{"formula": "amorphous InGaZnO4", "case": "In atom (neighbours O at 2.01, 2.13, 2.25, 2.49 and 2.58 Å; nearest metal Ga at 3.13 Å; 2.06 Å from the defect) with the most spin in its sphere at an O vacancy (charge +1; the missing O was bonded to 3 In and 1 Zn; nearest metals In at 2.1 Å, In at 2.3 Å, In at 2.4 Å, Zn at 2.4 Å and Zn at 3.0 Å)", "xc": "HSE06 on r2SCAN geometries", "remark": "not checked against measurements; a learned potential made the glass; it may ionize in a larger cell; this method's Ga and In couplings were 30 to 70% too small in two measured radicals; the isotropic part lacks core polarization; this form is never the stable one in HSE06", "A_iso(¹¹⁵In) [MHz]": 3430, "principal hyperfine parameter A_ii of ¹¹⁵In (smallest in magnitude) [MHz]": 3365, "intermediate-magnitude principal value of the ¹¹⁵In hyperfine tensor [MHz]": 3371, "A_max(¹¹⁵In) (hyperfine principal value of largest magnitude) [MHz]": 3553}